r2SCAN predicts that cesium silver niobium sulfide (Cs2AgNbS4) [Fddd, #70] has a shear modulus of elasticity of 8 GPa and a Young's modulus of elasticity of 20 GPa.
r2SCAN gives the (20-1) surface of gallium titanium nitride (GaTi6N3) [P2_1/m, #11] a work function Φ of 4.28 eV.
HSE06 gives pyrochlore O7Tb2Ti2 (remark: 4f levels left out) a calculated Eg^dir of 4.54 eV.
r2SCAN gives intermetallic CaLaCu4 [Immm, #71] a shear modulus of elasticity of 18 GPa and a Young's modulus of elasticity of 49 GPa.
r2SCAN+rVV10 predicts that cubic perovskite BaCeO3 has a magnetic moment of 0.00 μB per atom.
r2SCAN gives intermetallic Fe5Be [Cmmm, #65] a heat of formation of -0.01 eV atom⁻¹.
In experiments on HfN (Fm-3m), the formation enthalpy is -88.2 kcal/mol (B1, 298 K). revTPSS predicts that rock-salt HfN [Fm-3m] has a heat of formation of -1.83 eV atom⁻¹.
DD-RSH-CAM with spin-orbit coupling gives AsCuGeSe [Pca2_1, #29] a calculated DD-RSH-CAM Eg(min. direct) − Eg(fundamental) of 0.12 eV.
r2SCAN gives intermetallic Ti2Zn3Al3 [Pmmm, #47] (remark: 38% if the elements aren't told apart) an area fraction of the dominant facet family in the Wulff shape of 31 %.
HSE06 predicts that calcium lanthanum platinum oxide (CaLa2PtO6) [P2_1/c, #14] has a calculated bandgap energy of 4.12 eV.
r2SCANh gives ordered CaSn0.0625Ge0.9375N2 [I-4, #82] a magnetic moment of 0.00 μB per atom.
r2SCAN gives the (11-23) surface of Sc3RhO6 [R-3] (remark: may be polar) a surface formation energy of 1.63 J/m2.
r2SCAN predicts that Lu2Be2GeO7 [P-421m] has a calculated bandgap energy of 5.11 eV.
r2SCAN predicts that Heusler Ni2HfAl [Fm-3m] has a density of 9.72 g/cm³, a decomposition energy ΔEd (compound minus competing phases) of 17 meV atom⁻¹, an E_coh per atom of 5.45 eV atom⁻¹ and a density of states at the Fermi level of 0.67 per eV per atom.
HSE06, as a correction to r2SCAN+rVV10 gives the (31-2) surface of sodium lead sulfide (Na2Pb3S4) [C2/m, #12] an IP (HSE06, most stable facet) of 4.83 eV and an electron affinity (EA) from the HSE06 hybrid functional of 2.77 eV.
r2SCAN+rVV10 predicts that the (10-1) surface of iridium silicide (Ir4Si5) [P2_1/m, #11] has a work function Φ of 4.74 eV.
r2SCAN gives a neutral N vacancy in hexagonal antiperovskite Ba3SbN [P63/mmc] an E_vac (most electronegative element) of 2.78 eV and a total magnetic moment change ΔM upon vacancy formation of 0.00 Bohr magnetons.
r2SCAN predicts that erbium indium telluride (Er2InTe) [R-3m, #166] has a heat of formation of -0.98 eV atom⁻¹.
r2SCAN gives the (10-1) surface of intermetallic PdAl3 [P2_1/m, #11] a work function Φ of 4.16 eV.
r2SCAN predicts that yttrium ruthenium telluride (Y7Ru2Te2) [Imm2, #44] has a V/N of 27.0 Å³/atom.
r2SCAN+rVV10 with independent particles and HSE06's gap, at long wavelengths predicts that titanium tin oxide (Ti4SnO10) [P-1, #2] (gap: HSE06, wavelength: 589, thickness: 500) has a n(0) (IPA) of 2.33 and a long-wavelength birefringence in the independent-particle approximation of 0.183.
HSE06 predicts that Ac5Rh2O12 [C2/m] has a calculated Eg^dir of 0.12 eV.
r2SCAN predicts that barium praseodymium gallium sulfide (Ba2PrGaS5) [Fmmm, #69] has a heat of formation of -2.00 eV atom⁻¹.
r2SCAN predicts that GaAlSb2 [R3m] has a V/N of 29.2 Å³/atom.